First-principles data

Formula; Symmetry; System; lab value; Theory; Remark; Result
rock salt ZnO; Fm-3m, no. 225; H_O, doped with 25% hydrogen; -; DFT (PBEsol); -; "unit-cell edge length a 4.295 angstrom; average distance from the dopant site to its 6 nearest neighbors 2.147 angstrom; per-atom volume change ΔV/V0 2.107 %"
GeSb2Se2Te2; R-3m; -; -; DFT (PBEsol); -; "single-crystal elastic constant C33 85.72 GPa; single-crystal elastic constant C44 55.14 GPa; Hill-averaged Poisson ratio 0.256; longitudinal wave velocity of the polycrystalline aggregate 3.924 km/s; transverse elastic wave velocity in the polycrystal 2.246 km/s; Debye temperature (elastic) 249.8 K"
CdMg2ZnO4; Pm; -; -; DFT (PBEsol); -; calculated band gap 1.41 eV
EuZn2P2; P-3m1; (11-20) surface, 6.0 Å film; -; DFT (PBEsol); -; "average nearest-neighbor distance ⟨dNN⟩ 2.474 angstrom; vertical distance between the film's topmost and bottommost nuclei 4.211 angstrom; shortest nearest-neighbor distance 2.360 angstrom"
Sr2CN2Cl2; C2/m; (100) surface, 4.8 Å film; -; MACE-MPA-0 (machine-learned potential); -; surface formation energy 0.63 J/m2
BiAsSe2Te; R3m; sheet, 2 layers; -; HSE06@PBE; doubtful; E_vac − E_VBM 5.60 eV
KY2AgO4; C2/m; (010) surface, 6.8 Å film; -; DFT (PBE); -; calculated band gap 2.61 eV
ZrO2; C2/m, no. 12; neutral V_O (site 2 of 4), 36-atom simulation cell; -; DFT (PBEsol); -; "average outward relaxation of the first-neighbor shell around the defect 0.004 angstrom; displacement d_max of the most displaced host atom 0.135 angstrom"
(010)-oriented HfZrO4 surface; Pmmn, no. 59; 3.6 Å slab; -; DFT (PBEsol); -; E_vac − E_VBM 6.27 eV
TiTaSi4; Amm2; (010) surface, 3.5 Å film; -; r²SCAN+SOC; doubtful: it includes the strain energy of another functional's geometry; surface formation energy 2.10 J/m2
orthorhombic Ca2Si; Pnma, no. 62; neutral V_Ca (3-fold site), supercell of 24 atoms, under calcium-rich conditions; -; DFT (PBEsol); doubtful; energy of formation 2.74 eV
Bi; -; (11-20)-oriented film, ca. 12 Å thick, outermost bismuth exchanged for tin; -; HSE06 hybrid DFT; doubtful: this k-mesh is coarse for a metal; work function Φ 3.95 eV
(11-20)-oriented 1T-PdTe2 surface; -; 8.1 Å slab; -; PET-MAD-S 1.6 (machine-learned potential); -; surface formation energy 0.61 J/m2
RbCd4As3; R-3m, no. 166; -; -; DFT (PBE); -; electronic DOS in a window of about ±0.4 eV centered on the Fermi energy 0.076 states/eV per atom
TaNbN; P31m; C substituting for N (site 2 of 2), 1 in 9; -; SevenNet-l3i5 (machine-learned potential); -; substitution energy E_sub 1.59 eV
(11-20)-oriented ZrNbN2 surface; P-6m2, no. 187; 9.2 Å slab; -; DFT (PBE); -; surface formation energy 2.30 J/m2
MgZn3Se4; P-43m, no. 215; -; -; rev-vdW-DF2; -; formation energy per atom -0.81 eV per atom
In4AsSb3; R3m, no. 160; neutral V_In (site 4 of 4), 32-atom simulation cell; -; DFT (PBE); -; electronic DOS in a window of about ±0.4 eV centered on the Fermi energy 0.296 states/eV per atom
(001)-oriented In2O3 surface; C2/c, no. 15; 10.6 Å slab; bulk In2O3 (cubic, Ia-3): band gap = 2.8 eV (direct); HSE06@PBE; -; calculated lowest direct bandgap 2.817 eV
(110)-oriented gamma TiAl surface; -; 6.0 Å slab; -; DFT-LDA; -; electronic DOS in a window of about ±0.2 eV centered on the Fermi energy 1.312 states/eV per atom
Sc2Ge2S5; P-3m1, no. 164; nanosheet, 1-layer slab; -; rev-vdW-DF2; -; E_vac − E_VBM 6.25 eV
TiNiSi2; P4/mmm, no. 123; -; -; DFT (PBEsol); -; "electronic DOS in a window of about ±0.4 eV centered on the Fermi energy 0.507 states/eV per atom; G_Hill 53.39 GPa; modulus of elasticity (Hill average) 145.1 GPa; single-crystal elastic constant C11 215.5 GPa; single-crystal elastic constant C12 174.8 GPa; single-crystal elastic constant C13 118.3 GPa"
(100)-oriented Al5P4As surface; I-4, no. 82; 8.7 Å slab; -; HSE06@PBE; -; electron affinity 4.46 eV
PdTa2Se5; Cmcm, no. 63; nanosheet, 1-layer slab; -; optB88-vdW; doubtful: it includes the strain energy of another functional's geometry; formation energy per atom -0.61 eV per atom